Simulation summary

compound & symmetry & functional & result \\
\hline
Cu8 Rh1 & I4/mmm & r²SCAN & optical absorption per unit volume of a small spherical particle in water between 400 and 700 nm 19 μm²/μm³; optical absorption per unit volume of a small spherical particle in water between 700 and 1350 nm 3.8 μm²/μm³ \\
Br6 Cs2 Cu2 Li1 & C2/m & HSE06 & maximum absolute local magnetic moment on Cu (atomic-sphere integration) 0.28 μB \\
Pd1 Zn5 & Cmmm & r²SCAN & electric field gradient (EFG) Vzz at palladium nuclei -0.92 ×10²¹ V/m²; EFG asymmetry parameter η at the Pd site 0.13; magnitude of e²qQ/h at the Pd site 14.6 MHz; highest ν_NQR(Pd) 4.38 MHz \\
Cl6 K1 Np1 Pb1 & P-31c & r2SCAN+U & local magnetic moment on Np 3.71 μB \\
CsK2MoS4 & Fmm2 & r2SCAN+rVV10 & formation energy from the elements -1.16 eV atom⁻¹ \\
Zn2TiWO6 & R3 & r2SCAN+U shifted to the HSE06 gap & ordinary refractive index at 589 nm 2.05; c-axis refractive index at 589 nm 2.41 \\
As1 Co1 Ta2 & P2_1/m & r²SCAN & arsenic 4p occupation number per atom 3.7; normalized first moment of the occupied As 4p projected density of states about EF -5.36 eV \\
MoIr5Ga4 & P4/mmm & r²SCAN & Mo-4d N(EF) per eV per Mo atom 0.71; Ir-5d N(EF) per eV per Ir atom 0.36; Ga-4s N(EF) per eV per Ga atom 0.042; Ga-4p N(EF) per eV per Ga atom 0.096 \\